## CaY3In4 (No. 166)
r2SCAN meta-GGA results
average QTAIM charge of Ca: 1.29 e
average QTAIM charge of Y: 1.43 e
average QTAIM charge of In: -1.40 e

## YAgZnIn (No. 216)
r2SCAN meta-GGA results
average QTAIM charge of Y: 1.57 e
average QTAIM charge of Ag: -0.86 e
average QTAIM charge of Zn: -0.53 e
average QTAIM charge of In: -0.18 e

## ordered TaW0.5Mo0.5 (No. 225)
r2SCAN meta-GGA results
average QTAIM charge of Ta: 0.63 e
average QTAIM charge of W: -0.87 e
average QTAIM charge of Mo: -0.40 e

## orthorhombic RbFeO2
r2SCAN+U results
average QTAIM charge of Rb: 0.85 e
average QTAIM charge of Fe: 1.77 e
average QTAIM charge of O: -1.31 e

## FrK2Sb (Fm-3m)
r2SCAN+rVV10 results
average QTAIM charge of Fr: 0.60 e
average QTAIM charge of K: 0.72 e
average QTAIM charge of Sb: -2.03 e

## Ba4Ti11O26 (No. 1)
r2SCAN meta-GGA results
average QTAIM charge of Ba: 1.65 e
average QTAIM charge of Ti: 2.30 e
average QTAIM charge of O: -1.23 e

## Rb3LaY2Te6 (No. 12)
r2SCAN+rVV10 results
average QTAIM charge of Rb: 0.78 e
average QTAIM charge of La: 1.76 e
average QTAIM charge of Y: 1.89 e
average QTAIM charge of Te: -1.31 e

## La5CoIrAu2 (No. 36)
r2SCAN meta-GGA results
average QTAIM charge of La: 1.25 e
average QTAIM charge of Co: -1.12 e
average QTAIM charge of Ir: -1.76 e
average QTAIM charge of Au: -1.68 e

## Pt6Zn8Ga (No. 148)
r2SCAN meta-GGA results
average QTAIM charge of Pt: -0.91 e
average QTAIM charge of Zn: 0.58 e
average QTAIM charge of Ga: 0.82 e

## tau-boride Zr2Ni21B6
r2SCAN meta-GGA results
average QTAIM charge of Zr: 1.67 e
average QTAIM charge of Ni: -0.08 e
average QTAIM charge of B: -0.29 e

## Zn4Al3 (No. 12)
r2SCAN meta-GGA results
average QTAIM charge of Zn: -0.40 e
average QTAIM charge of Al: 0.54 e

## C6H6N4O2 (No. 2)
r2SCAN+rVV10 results
average QTAIM charge of C: 0.91 e
average QTAIM charge of H: 0.37 e
average QTAIM charge of O: -1.25 e
average QTAIM charge of N: -1.30 e

## Sc6Co2In (No. 71)
r2SCAN meta-GGA results
average QTAIM charge of Sc: 1.12 e
average QTAIM charge of Co: -2.17 e
average QTAIM charge of In: -2.38 e

## La3Rh2Zn9 (No. 71)
r2SCAN meta-GGA results
average QTAIM charge of La: 1.38 e
average QTAIM charge of Rh: -0.91 e
average QTAIM charge of Zn: -0.26 e

## Sr3SbN (No. 194)
r2SCAN+rVV10 results
average QTAIM charge of Sr: 1.34 e
average QTAIM charge of Sb: -2.10 e
average QTAIM charge of N: -1.93 e

## NiPdGe (No. 189)
r2SCAN meta-GGA results
average QTAIM charge of Ni: -0.01 e
average QTAIM charge of Pd: -0.23 e
average QTAIM charge of Ge: 0.24 e